DFT results

B1WC predicts that ordered Na0.5Li0.5CsS (C2/m) has a computed band gap of 2.95 eV.
GGA-PBEsol gives BaCaMgTe3 (Cmcm) (-3% biaxial strain in the (100) plane) (remark: without LO-TO splitting) a top optical phonon of 277 cm⁻¹.